Calculated properties

formula & symmetry & case & method & remark & result \\
\hline
MoNb & Amm2 & - & BEEF-vdW & - & N(E) within ~0.2 eV of E$_{F}$ 0.684 states/eV per atom \\
AlCo$_{2}$Si & Fm$\bar{3}$m & (110) biaxial strain, ε = +0.8% & DFT (r2SCAN) & - & N(E) within ~0.2 eV of E$_{F}$ 0.255 states/eV per atom; average v$_{F}$ 7.112 10⁵ m/s; spin polarization near the Fermi level 53.76 %; highest spin moment of any atom 0.745 μB; ΔE vs. the undeformed cell 1.816 meV per atom; mean in-plane stress (negative in compression) 3.297 GPa \\
Al$_{4}$IrRh$_{2}$ & Cmmm & - & rSCAN & - & N(E) within ~0.2 eV of E$_{F}$ 0.353 states/eV per atom \\
Zr4P2Se3S & Pm & -1.5% uniaxial strain along [100] & DFT (LDA) & doubtful & N(E) within ~0.2 eV of E$_{F}$ 0.366 states/eV per atom \\